DFT results

Formula	Space group	Method	Result
KLuF4	I41/amd	HSE06	calculated Eg (direct) 8.92 eV
MgFeCo2	Fm-3m	PBE	E_form 0.07 eV per atom
Bi2FeCrO6	C2/m	r2SCAN+U	ρ 7.48 g/cm3
monoclinic BaReO3Cl3	P21, #4	r²SCAN	average volume per atom 22.6 Å³/atom